DFT results

According to PET-MAD-S 1.6 (machine-learned potential), CaLaIrGa (Amm2) has a bulk elastic modulus of 55 GPa.

At the MACE-MPA-0 (machine-learned potential) level, PdAu7 (Fm-3m) shows a bulk elastic modulus of 140 GPa.

At the HSE06 level, K₄PdPtS₄ (Cm, monoclinic) shows a bulk elastic modulus of 37 GPa.

According to MACE-MPA-0 (machine-learned potential), Mg₆SSe₂Te₃ (Pm, monoclinic) has a bulk elastic modulus of 43 GPa.

According to HSE06, Li₂AgAs (P6₃/mmc, hexagonal) has a bulk elastic modulus of 49 GPa.

At the PBEsol level, In₂GaPAs₂ (P3m1, trigonal) shows a bulk elastic modulus of 62 GPa.

At the SevenNet-0 (machine-learned potential) level, strontium zinc oxide (R-3m, rhombohedral) shows a bulk elastic modulus of 50 GPa.

According to PBEsol, MgHfF₆ (Fm-3m, cubic) has a bulk elastic modulus of 79 GPa.

According to LDA, Sc₄Cu₃Ag (Im-3m, cubic) has a bulk elastic modulus of 107 GPa.

At the PBEsol level, AgBiOSe (P4/nmm) shows a bulk elastic modulus of 84 GPa.

According to MACE-MPA-0 (machine-learned potential), Nb2RuNiSn2 (I-42d) has a bulk elastic modulus of 176 GPa.

According to PET-OMat-S (machine-learned potential), ordered Cd₀.₈Hg₀.₂S (I-4m2, tetragonal) has a bulk elastic modulus of 53 GPa.

According to LDA, AuAlSe₂ (P4₂/m, tetragonal) has a bulk elastic modulus of 21 GPa.

According to PBEsol, PtNi₃S₆ (R3, rhombohedral) has a bulk elastic modulus of 138 GPa.

At the rVV10 level, NbOFBr₂ (C2, monoclinic) shows a bulk elastic modulus of 18 GPa.

According to PBEsol, Li₄SrAs₂ (R-3m, rhombohedral) has a bulk elastic modulus of 40 GPa.